Simulation summary

r²SCAN+rVV10 gives antipolar orthorhombic (Pbca) ZrO2 with Sn on 12.5% of the cation sites (stress-free, one quasi-random Zr28Sn4O64 cell) a volume per cation site of 33.52 Å³.

r²SCAN on HSE06 geometries gives a native silicon interstitial in beta-Si3N4 (charge -3, spin 1/2, about C3h symmetry, nucleus: N with 3 Si at 1.70 to 1.81 Å, 3.01 Å from the atom with the most spin, mean of 6 alike) a quadrupole coupling eQVzz/h of ¹⁴N of -2.35 MHz and a net spin on the atom (in its Voronoi cell) of 0.035 electrons.

scalar-relativistic LDA gives an isolated neutral Ne–Cu atom pair (lowest state identified, atoms colliding head-on, vs. initial relative kinetic energy) (remark: not checked against measurements) a distance of closest approach (at 1 eV) of 1.717 Å, a distance of closest approach (at 3 eV) of 1.499 Å, a distance of closest approach (at 10 eV) of 1.269 Å, a distance of closest approach (at 30 eV) of 1.063 Å, a distance of closest approach (at 100 eV) of 0.829 Å and a distance of closest approach (at 300 eV) of 0.607 Å.

DFT (r2SCAN) gives Ti (space group P63/mmc) (pure shear stress on the (10-10) plane in the [-12-10] direction) (remark: in r2SCAN the structure is unstable, or nearly so, even before it's strained) a distance between the Ti-Ti neighbours that the load stretches most (at 11.4% shear strain) of 3.139 Å, a distance between the Ti-Ti neighbours that the load stretches most (at 12.2% shear strain) of 3.163 Å and a distance between the Ti-Ti neighbours that the load stretches most (at 14% shear strain) of 3.210 Å.

HSE06 on r²SCAN geometries predicts that a Ga atom (bonded to 5 O; 3.14 Å from the defect) at an O vacancy holding two H (charge +2; as one H on metal and a hydroxyl; the missing O was bonded to 3 In and 1 Zn; nearest metals In at 2.1 Å, In at 2.1 Å, In at 2.6 Å, Zn at 2.7 Å and Ga at 3.2 Å) in amorphous phase of InGaZnO4 (3 K/ps quench) (remark: such values missed their lab check; a learned potential made the glass; the sign means little, as η is near 1) has a quadrupole coupling C_Q of ⁷¹Ga of -17.2 MHz.

r²SCAN ΔSCF predicts that the mean line of the regular O atoms 3 to 5.5 Å from the metal in the amorphous HfO2 in a stack of amorphous HfO2 film with TaN(001) top and bottom electrodes and 4.8 × 10¹⁴ cm⁻² of extra oxygen (remark: one small model of the interface; the stack has a lower, rebuilt form; the oxide's binding energies are probably too high) has a core-level O 1s binding energy (from the Fermi level, calibrated to one measured line) of 531.04 eV.

RPBE on rescaled rev-vdW-DF2 geometries gives Hf_Si in CoSi2(111) (Si termination, depth 4.5 Å) (remark: the same calculation in rev-vdW-DF2 missed its lab check on pure metals; the thin clean slab is slightly more stable with its upper planes slid) a substitution energy (Hf taken from solid Hf, Si returned to solid Si) of 0.41 eV and a segregation energy (from the like site 6.1 Å deep, negative if this site is favored) of -0.01 eV.

a mean-field microkinetic model on rev-vdW-DF2 (worse than guessing on published processes) gives Al3Ta thermal ALD with alternating TaF5 and Al(CH3)3 pulses, TaF5 first, on Al-terminated Al3Ta(110) (doses: 10 Pa for 2 s then 100 Pa for 10 s, with 5 s purges) (remark: this model missed its lab check; saturation is unsure, as dense layers rebuild the surface; no growth of Al3Ta, with solid TaC favoured; that may be false, as this functional puts deposition too far uphill) a net Al growth per cycle (100 °C) of 0.00 atoms/nm² and a net Ta growth per cycle (100 °C) of 0.11 atoms/nm².

DFT (r2SCAN) gives InP (space group F-43m) (under uniaxial tension along [221], all other stress components relaxed) a volume change (at 15% tensile strain) of 6.9 %, a volume change (at 17.5% tensile strain) of 7.7 %, a volume change (at 20% tensile strain) of 8.6 % and a volume change (at 22.5% tensile strain) of 9.5 %.

ωB97M(2)//PBE0-D3(BJ) gives the gas-phase reaction Ag(dmae) → Ag + dmae (dmae: 2-dimethylaminoethoxo) (remark: not checked against measurements) a bond dissociation enthalpy at 298 K of 223.6 kJ/mol.

ωB97M-V without VV10//ωB97X-D3(BJ) predicts that gaseous CoBr2 (name: cobalt dibromide) (remark: not checked against measurements) has a mean static electronic polarizability of 10.8 Å³.

BEEF-vdW + harmonic transition-state theory on rescaled rev-vdW-DF2 geometries and vibrations predicts that C penetration into Rh(111) (1.8 C/nm², most stable site at depth ≤ 2.15 Å → most stable site at 2.15–4.3 Å depth) has a log10 of the rate constant in s⁻¹ (200 °C) of -12.4, a log10 of the rate constant in s⁻¹ (300 °C) of -8.0 and a log10 of the rate constant in s⁻¹ (400 °C) of -4.9.

ωB97X-D3(BJ) gives gaseous WBr (name: tungsten monobromide) a Hirshfeld charge on the W atom of 0.21 e, a Hirshfeld charge on the Br atom of -0.21 e, a Hirshfeld spin population on the W atom of 4.83 and a Hirshfeld spin population on the Br atom of 0.17.

HSE06 ΔSCF on r²SCAN+rVV10 geometries predicts that a surface Al atom (bonded to 6 O; 0.6 Å below the adsorbate-free surface's top heavy atom) beside intact adsorbed AlEt3 on bare α-Al2O3(0001) (coverage 0.73 per nm²) (remark: its lab check passed, but had no case like this; its calibration, in a metal, may not carry over; at best metastable, as a reacted form is lower) has a core-level Al 2p3/2 binding energy (from the vacuum level of the adsorbate-free surface, calibrated to one measured line) of 78.62 eV.

r²SCAN+rVV10 gives the reaction [C4H11O3Si]H* + HfCl4 → [C4H11O3Si]HfCl3* + HCl at a full inhibitor layer of butyltrihydroxysilane (bound by Si(nBu)(OH)3 → SiC4H11O3* + ½ H2; 5.4 per nm²) on clean (110) surface of tungsten (1.48 nm² supercell) (remark: not checked against measurements; from a constrained structure, not a true saddle) a transition-state energy (relative to the separated reactants) of 1.59 eV and an activation barrier (from the adsorbed state) of 1.97 eV.

ωB97M-V//ωB97X-D3(BJ) gives the gas-phase dissociative electron attachment e⁻ + AgCp → Ag⁻ + Cp (remark: not checked against measurements) a thermochemical threshold energy at 0 K of 0.48 eV.

rev-vdW-DF2//r²SCAN+rVV10 gives the etch step *PtF3 + *F → PtF4(g) (the Pt is an adatom, and takes F from the terrace) on Pt(111) with 3.7 F per nm² on its terrace (1.07 nm² cell) (remark: not checked against measurements; its electronic state is in doubt; the open-shell product is less sure) an overall barrier (largest rise from any state to a later one, desorption included) of 2.10 eV.

harmonic transition-state theory on r²SCAN+rVV10//rev-vdW-DF2 gives the splitting of adsorbed HI into hydrogen and iodine adatoms on the ruthenium/silicon-terminated (110) face of RuSi with the CsCl crystal structure (remark: the same calculation in rev-vdW-DF2 missed its lab check on barriers; the saddle is mainly another motion than the bond's breaking) a log10 of the forward rate constant in s⁻¹ (200 °C) of 11.8, a log10 of the forward rate constant in s⁻¹ (300 °C) of 11.9, a log10 of the forward rate constant in s⁻¹ (400 °C) of 12.0, a log10 of the backward rate constant in s⁻¹ (300 °C, per site at unit coverages) of 0.7 and a log10 of the reaction probability per collision from the gas (300 °C) of 0.0.

PBE0-D3(BJ)//ωB97X-D3(BJ) predicts that the loss of CO from Ru(CO)2(PF3) to give Ru(CO)(PF3) in the gas phase (remark: not checked against measurements; a ground state's spin is unsure) has a bond dissociation energy at 0 K of 1.82 eV.

LAK predicts that Re3N (space group P-6m2) (cell and coordinates from the r²SCAN meta-GGA) has a product ρλ of resistivity and mean free path (constant mean free path, along a) of 10.5 ×10⁻¹⁶ Ω m², a product ρλ of resistivity and mean free path (constant mean free path, along c) of 6.32 ×10⁻¹⁶ Ω m² and a product ρλ of resistivity and mean free path (constant mean free path, from the conductivity's mean over directions) of 8.59 ×10⁻¹⁶ Ω m².

r²SCAN+rVV10 predicts that a supported Al_6 cluster on Ru(0001) with a quarter-monolayer (2×2) adlayer of hcp-site O (remark: the slab's magnetism may be an artefact; this method missed its lab check; reactions weren't searched for, so a lower one may exist) has an energy of a form that breaks surface bonds, relative to the lowest intact form of -5.19 eV.

optB88-vdW//rev-vdW-DF2 gives *SiCl3I → *SiCl2I + *Cl on TaSi2(10-12) (Si-terminated) (remark: the same calculation in rev-vdW-DF2 missed its lab check) an activation barrier from the adsorbed reactant of 0.46 eV and an energy of the transition state relative to the gas-phase reactant of -0.14 eV.

DFT (r2SCAN) predicts that antipolar orthorhombic (Pbca) Hf0.5Zr0.5O2 with Sn on 12.5% of the cation sites (stress-free, one quasi-random Hf14Zr14Sn4O64 cell) (remark: not checked against measurements) has a shortest edge of the pseudocubic cell of 5.024 Å, a middle edge of the pseudocubic cell of 5.078 Å and a longest edge of the pseudocubic cell of 5.242 Å.

DD-PBE0 on HSE06 geometries gives manganese replacing zinc in zincite (ZnO) (charge +2, spin 3/2, about Cs symmetry, nucleus: Zn with 4 O at 1.93 to 2.04 Å, 3.33 Å from the atom with the most spin, mean of 2 alike) a quadrupole coupling eQVzz/h of ⁶⁷Zn of 17.9 MHz and a net spin on the atom (in its Voronoi cell) of 0.008 electrons.

HSE06 on r²SCAN+rVV10 geometries predicts that the perovskite compound SrTiO3 (coherent (110) epilayer on SrNbO3 substrate, SG Cc) (remark: not checked against measurements) has a calculated band gap of 3.8 eV.

hybrid DFT (HSE06) gives nitrogen replacing oxygen in HfZrO4 (space group Pc) (polar orthorhombic phase, Hf and Zr in alternate (001) planes, charge 0, spin 1/2, on the O site with 2 Hf and 1 Zr at a mean 2.11 Å, about C1 symmetry, nucleus: O with 2 Zr at 2.13 to 2.26 Å and 2 Hf at 2.14 to 2.24 Å, 2.78 Å from the atom with the most spin) (remark: this charge is never the stable one) an isotropic ¹⁷O hyperfine coupling a of -11.4 MHz, an axial ¹⁷O hyperfine coupling b (A∥ = a + 2b) of -4.40 MHz, a quadrupole coupling eQVzz/h of ¹⁷O of -1.55 MHz, a field-gradient asymmetry η of 0.29, a net spin on the atom (in its Voronoi cell) of 0.026 electrons and a net s spin on the atom (in its PAW sphere) of 0.001 electrons.

DFT-PBEsol predicts that monoclinic (P21/c) Hf0.75Zr0.25O2 with La on 12.5% of the cation sites and compensating vacancies on 3.12% of the O sites (stress-free, one quasi-random Hf21Zr7La4O62 cell) (remark: not checked against measurements) has a mean optical permittivity of 4.96.

PBEsol (partly with r²SCAN force constants) + T-matrix and Boltzmann transport predicts that molybdenum replacing aluminum in zinc-blende AlAs (defect charge +1, spin moment 2 μB, concentration 1·10²⁰ cm⁻³, neglecting scattering by free electrons and holes) (remark: the same calculation in r2SCAN missed its lab check on dopants that give free carriers; the defect's scattering is probably a little low; leaves out scattering by the defect's spin or reorientation) has a lattice thermal conductivity at 300 K (free paths limited by boundaries to 20 nm) of 6.16 W/(m K), a lattice thermal conductivity at 300 K (free paths limited by boundaries to 100 nm) of 12.3 W/(m K) and a lattice thermal conductivity at 300 K (free paths limited by boundaries to 1000 nm) of 22.0 W/(m K).

PBE0-D3(BJ)//ωB97X-D3(BJ) gives gaseous AlMe2(AsH3)⁻ (singlet, anion of: (arsine)dimethylaluminium) an electronic energy of the triplet relative to the singlet of 0.32 eV.

PBE0-D3(BJ)/SMD//B3LYP-D4 gives the aqueous-phase reaction between HF and Si(OH)3(NH2) forming NH3 and SiF(OH)3 (1 M undissociated species in pure water, implicit solvent only) (remark: checked against only a few measurements; the continuum hydrates HF too weakly) a Gibbs energy of reaction at 25 °C of -75.1 kJ/mol.

ωB97X-D3(BJ) gives the saddle point for the gas-phase Nb(CH3O)5 + SiH4 → Nb(CH3O)4(SiH3) + CH3OH silylation reaction (on the singlet potential energy surface) a H-O distance (forming bond) of 1.22 Å and a H-O Mayer bond order (forming bond) of 0.41.

scalar-relativistic LDA predicts that an isolated pair of neutral Pd and Au atoms (lowest electronic state found, relative to the separate atoms) (remark: not checked against measurements) has an interaction energy (1.5 Å apart) of 28.11 eV, an interaction energy (1.6 Å apart) of 16.78 eV, an interaction energy (1.8 Å apart) of 4.591 eV, an interaction energy (2 Å apart) of -0.359 eV, an interaction energy (2.2 Å apart) of -2.101 eV and an interaction energy (2.4 Å apart) of -2.474 eV.